Calculated properties

PBEsol run on WSeO6 in P4mm (remark: doubtful: the gap is so narrow that the bands may be inverted) finished: electron effective mass m* = 0.73 m_e
PBEsol run on KBiHf2O6 in Amm2, at 8 GPa (remark: doubtful) finished: electron effective mass m* = 1.01 m_e
r²SCAN run on SiO2 in P6_222 finished: electron effective mass m* = 0.52 m_e; vs expt.: SiO2 (amorphous): electron mass 0.5 m_e (film, tunnelling effective mass, thermally grown thin oxide, Fowler-Nordheim tunnelling)
AM05 run on Ga2GeSiO7 in Cm finished: electron effective mass m* = 0.33 m_e
LDA run on Ag2Se in Pn-3m finished: electron effective mass m* = 0.27 m_e; vs expt.: Ag2Se (P212121): electron mass 0.1 m_e (in equilibrium with selenium)
r²SCAN run on gamma-CuBr in F-43m, +2% biaxial strain in the (111) plane finished: electron effective mass m* = 0.19 m_e; vs expt.: unstrained CuBr (zincblende, F-43m): electron mass 0.2 m_e
r²SCAN run on gamma-Ag3SI finished: electron effective mass m* = 0.19 m_e
PBE run on BePdF6 in R-3, -1.2% biaxial strain in the (0001) plane (remark: doubtful) finished: electron effective mass m* = 3.39 m_e